compound	symmetry	method	isotropic shear modulus μ (Hill approximation) [GPa]	Young's modulus (Voigt–Reuss–Hill average) [GPa]	polycrystalline Poisson's ratio ν (Hill average)	v_L (polycrystal) [km/s]	transverse wave speed c_T in a polycrystalline solid [km/s]	Debye temperature Θ_D from the average sound velocity [K]
Sc2IrAgAl4	Amm2, #38	MACE-MPA-0 (machine-learned potential)	47.71	124.5	0.304	5.376	2.850	364.6